tetragonal LaC₂, (110) slab, t_film = 8.4 Å / DFT (PBE) / ⟨dNN⟩ 1.746 angstrom / separation of the film's two opposite outermost atomic planes 5.690 angstrom / shortest interatomic contact 1.288 angstrom
TiWO₄ (I4̄m2, no. 119), (100) slab, t_film = 5.9 Å / DFT (PBE) / ⟨dNN⟩ 1.872 angstrom / separation of the film's two opposite outermost atomic planes 5.955 angstrom / shortest interatomic contact 1.718 angstrom
AuPd (R3̄m, no. 166), (112̄0) slab, t_film = 8.6 Å / DFT (PBE) / ⟨dNN⟩ 2.788 angstrom / separation of the film's two opposite outermost atomic planes 7.121 angstrom / shortest interatomic contact 2.750 angstrom
Sc4AlN5 (I4/mmm), (110) surface, 6.6 Å film / DFT (PBEsol) / ⟨dNN⟩ 2.109 angstrom / separation of the film's two opposite outermost atomic planes 4.398 angstrom / shortest interatomic contact 1.941 angstrom
SiO₂, (101̄0)-cut slab, approx. thickness 7 Å, S instead of the outermost O / DFT (PBEsol) / ⟨dNN⟩ 1.700 angstrom / thickness t measured between outermost atomic centres 7.032 angstrom / nearest-neighbor distance between a substituted site and the rest of the film 2.241 angstrom
CuLuS₂ (P3m1, no. 156), (112̄0) slab, t_film = 3.8 Å / DFT (PBEsol) / ⟨dNN⟩ 2.295 angstrom / separation of the film's two opposite outermost atomic planes 2.552 angstrom / shortest interatomic contact 2.218 angstrom
Pb₂OFCl (Cmme, no. 67), (110) slab, t_film = 5.3 Å / DFT (PBE) / ⟨dNN⟩ 2.324 angstrom / separation of the film's two opposite outermost atomic planes 3.240 angstrom / shortest interatomic contact 2.143 angstrom
Zr₂SeS₃, two-dimensional (2D) nanosheet / DFT (PBE) / ⟨dNN⟩ 2.595 angstrom / thickness t measured between outermost atomic centres 3.290 angstrom / lattice parameter a 7.422 angstrom / mean nearest-neighbour (NN) distance of sulfur for a coordination number of 3 2.575 angstrom / mean nearest-neighbour (NN) distance of selenium for a coordination number of 3 2.701 angstrom
NbZrC₂ (R3̄m, no. 166), (112̄0) slab, t_film = 8.0 Å / DFT (PBEsol) / ⟨dNN⟩ 2.165 angstrom / separation of the film's two opposite outermost atomic planes 6.326 angstrom / shortest interatomic contact 2.065 angstrom
AlScIn₂As₄ (P3m1, no. 156), (112̄0) slab, t_film = 10.6 Å / DFT (PBEsol) / ⟨dNN⟩ 2.543 angstrom / separation of the film's two opposite outermost atomic planes 9.071 angstrom / shortest interatomic contact 2.404 angstrom
Al₄P₃As (Cm, no. 8), (010) slab, t_film = 5.9 Å / DFT (PBEsol) / ⟨dNN⟩ 2.358 angstrom / separation of the film's two opposite outermost atomic planes 4.478 angstrom / shortest interatomic contact 2.324 angstrom
Li3ZnSn (R3m), (11-20) surface, 4.6 Å film / DFT (PBE) / ⟨dNN⟩ 2.713 angstrom / separation of the film's two opposite outermost atomic planes 2.706 angstrom / shortest interatomic contact 2.685 angstrom